{"compound": "β-Si3N4(0001) with 6.0 NH2 and 6.0 NH per nm²", "system": "reaction N-Hf(NH2)(NEtMe)2* + NH3 → N-Hf(NH2)2(NEtMe)* + HNEtMe (co-reactant's ligand exchange; following N-H* + Hf(NEtMe)4 → N-Hf(NEtMe)3* + HNEtMe and then N-Hf(NEtMe)3* + NH3 → N-Hf(NH2)(NEtMe)2* + HNEtMe; the grafted Hf is bonded to one NH and one NH2 of the surface), 1.50 nm² cell", "method": "rev-vdW-DF2//r2SCAN+rVV10", "remark": "not checked against measurements", "adsorption energy before reaction (negative if bound) [eV]": -0.53, "reaction energy (from the separated reactants to the separated products) [eV]": 0.35, "reaction energy (from the separated reactants to the separated products, at the best site found) [eV]": 0.22, "reaction energy (from the separated reactants to the adsorbed products, before desorption) [eV]": -0.09, "desorption energy of the gaseous product [eV]": 0.44}
{"compound": "Br in place of one Ru atom 3.9 Å below the stepped Ru(10-15) surface", "method": "rev-vdW-DF2", "remark": "this method missed its lab check on pure metals", "substitution energy (Br taken from gaseous HBr minus ½ H2, Ru returned to solid Ru) [eV]": 4.07}
{"compound": "amorphous Al2O3 with 7.2 OH per nm²", "system": "reaction MoCl5 → MoCl4* + Cl* at a full inhibitor layer of ethanol (bound by EtOH + OH* → C2H5O* + H2O; 5.4 per nm²), 1.11 nm² cell, gas at 10 Pa", "method": "transition-state theory on rev-vdW-DF2//r2SCAN+rVV10", "remark": "not checked against measurements; from a constrained structure, not a true saddle; one patch of a glass that a learned potential made; the slab has a lower form; the top may be a constrained point on the way into the layer; with estimated vibrations", "log10 of the rate constant of the reaction from the adsorbed state in s⁻¹ (400 °C)": 4.8}
{"compound": "otherwise Cl-terminated Si(001)-(2×1)", "system": "reaction GeH3CH3(g) → GeH2CH3* + H* (dissociative adsorption) at the two atoms of one dimer (bare Si and bare Si), 2.36 nm² cell", "method": "transition-state theory on rev-vdW-DF2//r2SCAN+rVV10", "remark": "r2SCAN+rVV10 missed its lab check on barriers", "log10 of the rate constant of crossing the barrier in s⁻¹ (from the adsorbed state, 1000 °C)": 11.7}
{"compound": "amorphous 1:1:4 indium-gallium-zinc oxide", "system": "Zn atom (neighbours O at 1.95, 1.98, 2.08 and 2.18 Å; H at 1.73 Å; nearest metal Zn at 3.06 Å; 1.73 Å from the defect) at interstitial H (charge 0; as H on metal; nearest metals Zn at 1.7 Å, Zn at 2.0 Å, Zn at 3.0 Å, Zn at 3.2 Å and In at 3.3 Å)", "method": "DFT (r2SCAN)", "remark": "a learned potential made the glass; the structure isn't a minimum in HSE06; the isotropic part lacks core polarization; this form is never the stable one in HSE06", "isotropic ⁶⁷Zn hyperfine coupling [MHz]": -69.1, "principal ⁶⁷Zn hyperfine value (smallest in size) [MHz]": -50.4, "principal ⁶⁷Zn hyperfine value (middle in size) [MHz]": -67.3, "principal ⁶⁷Zn hyperfine value (largest in size) [MHz]": -89.7}
{"compound": "wurtzite OZn", "space_group": "P63mc, No. 186", "system": "Al_Zn center, with the pure elements as reservoirs", "method": "hybrid DFT (HSE06)", "remark": "not checked against measurements", "formation energy with Fermi level in mid gap [eV]": -4.58, "most stable charge with Fermi level in mid gap [e]": 1, "formation energy with Fermi level at valence band top (charge +1) [eV]": -5.86}
{"compound": "CH3OH* + F* → CH3O* + HF* on Mo(321)", "method": "harmonic transition-state theory on optB88-vdW//rev-vdW-DF2", "remark": "the same calculation in rev-vdW-DF2 missed its lab check on barriers", "log10 of the forward rate constant in s⁻¹ (200 °C, per site at unit coverages)": 5.8, "log10 of the forward rate constant in s⁻¹ (300 °C, per site at unit coverages)": 7.0, "log10 of the forward rate constant in s⁻¹ (400 °C, per site at unit coverages)": 7.9, "log10 of the backward rate constant in s⁻¹ (300 °C, per site at unit coverages)": 9.5}
{"compound": "amorphous InGaZnO4 quenched at 3 K/ps", "system": "Ga atom (bonded to 4 O at 1.83 to 1.88 Å), defect-free, quenched sample 5", "method": "HSE06 on r2SCAN geometries", "remark": "such values missed their lab check; a learned potential made the glass", "quadrupole coupling C_Q of ⁷¹Ga [MHz]": 12.7}
{"compound": "clean Cu(111) surface", "system": "reaction Hf(NMe2)4 → C8H23HfN4* + H* (by C-H scission; Hf(NMe2)4 = tetrakis(dimethylamido)hafnium) at a full inhibitor layer of butylamine (bound by BuNH2 → C4H10N* + ½ H2; 6.1 per nm²), less one molecule per cell,, 1.48 nm² cell, gas at 10 Pa", "method": "transition-state theory on optB88-vdW//r2SCAN+rVV10", "remark": "not checked against measurements; a product has no bond to the surface, and might desorb; assumes that the H is carried off; with estimated vibrations", "log10 of the net rate per site in s⁻¹, ignoring competing reactions (150 °C)": -27.8, "log10 of the net rate per site in s⁻¹, ignoring competing reactions (250 °C)": -23.5, "log10 of the net rate per site in s⁻¹, ignoring competing reactions (350 °C)": -20.6}
{"compound": "amorphous SiO2 with 4.1 OH per nm²", "system": "band of the bend of OH bonded to Si (mixed with the Si-O stretch of OH bonded to Si; the 3rd highest in wavenumber of 3 such; 2 modes per cell) at the reacting site after the step O-H* + SiMe3Cl → O-SiMe3* + HCl, 1.5 nm² cell", "method": "DFT-PBEsol", "remark": "such values missed their lab check in r2SCAN+rVV10; one small patch, and a learned potential made the glass; the product may have lower forms", "harmonic wavenumber (intensity-weighted mean) [cm-1]": 911}
{"compound": "amorphous 5:1:3 indium-gallium-zinc oxide", "system": "In atom (neighbours O at 2.08, 2.12, 2.14 and 2.29 Å; nearest metal Ga at 2.99 Å; 1.94 Å from the defect) with the most spin in its sphere at an O vacancy (charge +1; the missing O was bonded to 3 In and 1 Zn; nearest metals In at 1.9 Å, In at 2.1 Å, In at 2.7 Å, Zn at 2.7 Å and In at 3.6 Å)", "method": "HSE06 on r2SCAN geometries", "remark": "a learned potential made the glass; it may ionize in a larger cell; this form is never the stable one in HSE06", "net s spin on the atom (in its PAW sphere) [electrons]": 0.091, "net p spin on the atom (in its PAW sphere) [electrons]": 0.070, "net d spin on the atom (in its PAW sphere) [electrons]": 0.008}
{"compound": "amorphous In-Ga-Zn oxide (In:Ga:Zn = 3:2:1)", "system": "In atom (neighbours O at 2.03, 2.05, 2.17, 2.21, 2.31 and 2.47 Å; nearest metal In at 3.07 Å; 4.82 Å from the defect) at an O vacancy (charge +1; the missing O was bonded to 2 In, 1 Ga and 1 Zn; nearest metals Ga at 2.0 Å, Zn at 2.5 Å, In at 2.7 Å, In at 3.1 Å and In at 3.6 Å)", "method": "DFT (r2SCAN)", "remark": "not checked against measurements; a learned potential made the glass; it may ionize in a larger cell; this method's Ga and In couplings were 30 to 70% too small in two measured radicals; the isotropic part lacks core polarization; this form is never the stable one in HSE06", "isotropic ¹¹⁵In hyperfine coupling [MHz]": 182, "principal ¹¹⁵In hyperfine value (smallest in size) [MHz]": 179, "principal ¹¹⁵In hyperfine value (middle in size) [MHz]": 180, "principal ¹¹⁵In hyperfine value (largest in size) [MHz]": 186}
{"compound": "reaction HF + SiHF3 → SiF4 + H2 in aqueous solution", "system": "undissociated molecules at 1 mol/L in pure water, no explicit solvent", "method": "ωB97M-V/C-PCM//B3LYP-D4", "remark": "checked against only a few measurements", "Gibbs energy of reaction at 25 °C [kJ/mol]": -102.1}
{"compound": "monoclinic HfO2", "space_group": "P21/c, No. 14", "system": "Ru_i center, net spin 1 μB at charge -1 and 0 μB at charge -2", "method": "hybrid DFT (HSE06)", "remark": "one charge is never the lowest (negative U); such barriers missed their lab check, and real ones can be far lower", "classical capture barrier from the configuration-coordinate curves (electron capture at charge -1) [eV]": 0.00, "Marcus capture barrier (electron capture at charge -1) [eV]": 0.00}
{"compound": "isolated system of one neutral niobium atom and one neutral technetium atom", "system": "lowest electronic state found, relative to the separate atoms", "method": "scalar-relativistic r2SCAN", "remark": "not checked against measurements; r2SCAN's free Tc atom has a configuration that isn't the lowest in CCSD(T)", "interaction energy (1 Å apart) [eV]": 176.3, "interaction energy (1.1 Å apart) [eV]": 102.8, "interaction energy (1.2 Å apart) [eV]": 58.79, "interaction energy (1.3 Å apart) [eV]": 32.02, "interaction energy (1.4 Å apart) [eV]": 15.70, "interaction energy (1.5 Å apart) [eV]": 5.927}
{"compound": "4H-CSi", "system": "Fe_Si center, 4H polytype, charge +2, spin 1, on the hexagonal site of Si, about C3v symmetry, nucleus: C with 1 Fe at 1.91 Å and 3 Si at 1.92 to 1.93 Å, 1.91 Å from the atom with the most spin, mean of 3 alike", "method": "hybrid DFT (HSE06)", "remark": "may be spin-contaminated", "principal ¹³C hyperfine value (smallest in size) [MHz]": -5.82, "principal ¹³C hyperfine value (middle in size) [MHz]": -6.09, "principal ¹³C hyperfine value (largest in size) [MHz]": -24.5, "core-polarization part of the isotropic ¹³C hyperfine coupling [MHz]": 10.1}
{"compound": "GeSi", "space_group": "F-43m, No. 216", "system": "recoiling Ge atom, bonded to 4 Si, 144-atom cell at 0 K, kicked about 3° off [100], 52° from pointing at a bonded neighbour, on a line that passes 1.8 Å from the Si atom 4.2 Å ahead, one trajectory after a recoil of 17.2 eV", "method": "r2SCAN molecular dynamics", "distance of the struck atom from its site (at 58.97 fs) [Å]": 3.09, "distance of the struck atom from its site (at 91.11 fs) [Å]": 3.83, "distance of the struck atom from its site (at 135.39 fs) [Å]": 3.94, "distance of the struck atom from its site (at 199.98 fs) [Å]": 4.46, "distance of the struck atom from its site (at 297.82 fs) [Å]": 5.29, "distance of the struck atom from its site (at 446.87 fs) [Å]": 5.56}
{"compound": "CaRh2P2", "space_group": "I4/mmm", "system": "r2SCAN structure", "method": "DFT (r2SCAN)", "product ρλ of resistivity and mean free path (constant mean free path, along a) [×10⁻¹⁶ Ω m²]": 28.8, "product ρλ of resistivity and mean free path (constant mean free path, along c) [×10⁻¹⁶ Ω m²]": 12.9, "product ρλ of resistivity and mean free path (constant mean free path, from the conductivity's mean over directions) [×10⁻¹⁶ Ω m²]": 20.4}
{"compound": "CH3CH2C(O)CHCHCHCH* → CH3CHC(O)CHCHCHCH* + H* on Ni(111)", "method": "RPBE//rev-vdW-DF2", "remark": "not checked against measurements; close to its periodic image, so may depend on the cell's size", "reaction energy (each species adsorbed separately) [eV]": 0.04}
{"compound": "zinc-blende BN", "system": "C_N center, charge +1", "method": "DFT (r2SCAN)", "Bader charge of B (one atom 1.5 Å from the defect's centre) [e]": 2.11, "Bader charge of B (mean over 2 atoms 1.6 Å from the defect's centre) [e]": 2.11, "Bader charge of B (one atom 1.8 Å from the defect's centre) [e]": 2.06, "Bader charge of N (mean over 3 atoms 2.5 Å from the defect's centre) [e]": -2.10, "Bader charge of N (mean over 8 atoms 2.6 Å from the defect's centre) [e]": -2.18, "Bader charge of N (one atom 2.7 Å from the defect's centre) [e]": -2.15}
{"compound": "SiO⁻ formation by electron attachment to gas-phase SiOF with loss of a neutral fluorine atom", "method": "B2GP-PLYP-D3(BJ)//ωB97X-D3(BJ)", "remark": "not checked against measurements", "thermochemical threshold energy at 0 K [eV]": 3.53}
{"compound": "gaseous SnH3(NEtMe)", "method": "PBE0-D3(BJ)", "dipole moment [D]": 0.41, "HOMO energy [eV]": -6.05, "calculated HOMO-LUMO gap [eV]": 5.77, "zero-point energy [kJ/mol]": 341.4, "standard entropy at 298 K [J/(mol K)]": 382, "harmonic wavenumber of the strongest infrared band [cm-1]": 1949}
{"compound": "a single W adatom on bare β-Mo2N(001)", "method": "RPBE", "remark": "the same calculation in r2SCAN+rVV10 missed its lab check on barriers; the adatom is metastable, as it's lower once it enters or rearranges the surface", "hopping diffusion barrier in the easiest direction [eV]": 1.004}
{"compound": "(10-14) surface of MgCl2", "system": "reaction Mg(THF)2* + 2 Cl* → Mg vacancy + MgCl2(THF)2(g) at a top Mg atom (originally bonded to 5 Cl), 1.56 nm² cell", "method": "rev-vdW-DF2//r2SCAN+rVV10", "remark": "not checked against measurements; a state may be metastable", "desorption energy of the etch product [eV]": 2.23}